DFT results

| Compound | Functional | Remark | Result |
|---|---|---|---|
| amorphous Ta22.5Ti4.1Si3O70.4 | DFT-r2SCAN | a learned potential made the glass | static relative permittivity εr 17.6 |
| amorphous GeAsSe (atomic ratio Ge:As:Se = 43:17:40) | r²SCAN+rVV10 | a learned potential made the glass | mass density 4.718 g/cm³; Young's modulus 31.3 GPa; average coordination number 3.03; bond length (mean) 2.461 angstrom; energy of formation -0.0681 eV/atom |
| amorphous Co60B29Al11 | DFT-r2SCAN | a learned potential made the glass | mass density 7.280 g/cm³; average coordination number 11.9; bond length (mean) 2.371 angstrom; energy of formation -0.0934 eV/atom |
| amorphous GeTeSeS (atomic ratio Ge:Te:Se:S = 22:9:42:27) | DFT-r2SCAN | a learned potential made the glass | static relative permittivity εr 7.66 |
| amorphous Si21.4Al14.3O64.3 | r²SCAN with HSE06's shift | a learned potential made the glass | calculated Tauc gap 6.40 eV; optical constant n at 633 nm 1.509 |
| amorphous Ta15.4Zr9.2Hf6.2O69.2 | r²SCAN with HSE06's shift | a learned potential made the glass | calculated Tauc gap 4.76 eV; optical constant n at 633 nm 2.150 |
| amorphous Sn25Hf8.3O66.7 | DFT-r2SCAN | a learned potential made the glass | static relative permittivity εr 14.7 |
| amorphous Sc13.6Al13.2Hf11O62.2 | r²SCAN with HSE06's shift | a learned potential made the glass | calculated Tauc gap 5.69 eV; optical constant n at 633 nm 1.965 |
| amorphous GeTeSe (atomic ratio Ge:Te:Se = 38:34.1:27.9) | DFT-HSE06 | a learned potential made the glass | calculated bandgap energy with band tails omitted 1.43 eV |
| amorphous Sn25.7Zn6.5Ga4O63.8 | DFT-r2SCAN | a learned potential made the glass | static relative permittivity εr 14.2 |
| amorphous Si31.6Al2O66.3 | DFT-r2SCAN | a learned potential made the glass | static relative permittivity εr 3.98 |
| amorphous Hf–Sr–O–N (24.7 at.% Hf, 17.9 at.% Sr, 37.3 at.% O and 20.1 at.% N) | DFT-r2SCAN | a learned potential made the glass | static relative permittivity εr 16.1 |
| amorphous Al–Hf–O–N (21.8 at.% Al, 16.4 at.% Hf, 54.4 at.% O and 7.4 at.% N) | r²SCAN with HSE06's shift | a learned potential made the glass | calculated Tauc gap 4.72 eV; optical constant n at 633 nm 1.950 |
| melt-quenched amorphous Co50Fe28B17Ta5 | DFT-r2SCAN | a learned potential made the glass | mass density 8.791 g/cm³; average coordination number 12.3; bond length (mean) 2.474 angstrom; energy of formation 0.00745 eV/atom |
| amorphous Hf72La18Al10 oxide | r²SCAN with HSE06's shift | a learned potential made the glass | calculated Tauc gap 5.56 eV; optical constant n at 633 nm 2.036 |
| amorphous FeYB (atomic ratio Fe:Y:B = 67:6:27) | DFT-r2SCAN | a learned potential made the glass | mass density 6.795 g/cm³; average coordination number 11.7; bond length (mean) 2.483 angstrom; energy of formation -0.0201 eV/atom |
| amorphous Hf24Ti6.7Zr2.7O66.7 | r²SCAN with HSE06's shift | a learned potential made the glass | calculated Tauc gap 4.33 eV; optical constant n at 633 nm 2.182 |
| amorphous Al37.2Ti2.4O60.5 | DFT-r2SCAN | a learned potential made the glass | static relative permittivity εr 9.74 |
| amorphous Al–La–O–N (22.5 at.% Al, 19.2 at.% La, 50.2 at.% O and 8.2 at.% N) | DFT-r2SCAN | a learned potential made the glass | static relative permittivity εr 17.8 |
| amorphous Zr22.2Ti7.2La4.8O65.9 | DFT-r2SCAN | a learned potential made the glass | static relative permittivity εr 25.9 |
| amorphous GeSbSe (atomic ratio Ge:Sb:Se = 29:18:53) | r²SCAN+rVV10 | a learned potential made the glass | mass density 4.875 g/cm³; Young's modulus 22.6 GPa; average coordination number 2.80; bond length (mean) 2.529 angstrom; energy of formation -0.141 eV/atom |
| glassy 37Y2O3-46.6HfO2-16.4TiO2 (mol%) | r²SCAN+rVV10 | a learned potential made the glass | mass density 6.526 g/cm³; Young's modulus 128 GPa; mean coordination of the cations 6.30; bond length (mean) 2.198 angstrom; energy of formation -3.77 eV/atom |
| amorphous Ti23.7Mg14.5O61.8 | r²SCAN with HSE06's shift | a learned potential made the glass | calculated Tauc gap 4.22 eV; optical constant n at 633 nm 2.170 |
| amorphous Ta26.8Ti2O71.1 | r²SCAN+rVV10 | a learned potential made the glass | mass density 7.240 g/cm³; Young's modulus 89.3 GPa; mean coordination of the cations 5.61; bond length (mean) 1.957 angstrom; energy of formation -3.03 eV/atom |
| amorphous SiSeS (atomic ratio Si:Se:S = 12:29:59) | r²SCAN with HSE06's shift | a learned potential made the glass | optical constant n at 1550 nm 2.117 |
| amorphous Al–Si–La–O–N (19.9 at.% Al, 13.9 at.% Si, 6 at.% La, 47.6 at.% O and 12.7 at.% N) | DFT-HSE06 | a learned potential made the glass | calculated bandgap energy with band tails included 4.45 eV |
| amorphous La37.2Al2.8O60 | DFT-r2SCAN | a learned potential made the glass | static relative permittivity εr 25.3 |
| amorphous GeSbTe (atomic ratio Ge:Sb:Te = 46:16:38) | r²SCAN with HSE06's shift | a learned potential made the glass; this method failed a lab check: Tauc gap, between like materials | calculated Tauc gap 0.318 eV |
| amorphous Si62B27Ba11 oxynitride with 19% N | r²SCAN with HSE06's shift | a learned potential made the glass | calculated Tauc gap 5.48 eV; optical constant n at 633 nm 1.604 |
| amorphous Nb16.5Hf14.1O69.4 | r²SCAN+rVV10 | a learned potential made the glass | mass density 6.351 g/cm³; Young's modulus 104 GPa; mean coordination of the cations 6.04; bond length (mean) 2.042 angstrom; energy of formation -3.21 eV/atom |
| amorphous Hf90Ta10 oxide | DFT-r2SCAN | a learned potential made the glass | static relative permittivity εr 19.7 |
| amorphous Si26As14Te48S12 | r²SCAN with HSE06's shift | a learned potential made the glass | optical constant n at 1550 nm 2.853 |